Calculated properties

CaCo2GeP (space group #107) was studied in r2SCAN meta-GGA, where its ρλ along the c-axis equals 13.26 10⁻¹⁶ Ω m².
Within DFT (PBEsol), Ti2NAs (space group #160) (remark: without LO-TO splitting) is found to have a maximum zone-center phonon frequency (no LO-TO splitting) of 554 cm-1.
ScInCO (space group R-3m) was studied in DFT (PBEsol), where its B0 equals 148 GPa.
Within AM05, CoNi3Al2 (space group P2/m) is found to have a magnetic moment per atom of 0.28 μB/atom.
Ag2Tl (space group #8) (at the lattice parameters of Ag2Al) was studied in r2SCAN meta-GGA, where its DOS near EF (about ±0.2 eV) equals 0.254 states/eV per atom.
Hf2MoPd (space group P4/mmm) was studied in TM, where its atomic volume equals 17.8 Å³ per atom.
Within SCAN, ScTaAl4 (space group #216) is found to have a DOS near EF (about ±0.2 eV) of 0.250 states/eV per atom.
Within HSE12s, LaCuP (space group I41md) (on the lattice of LaRhP) is found to have a DOS near EF (about ±0.2 eV) of 0.571 states/eV per atom.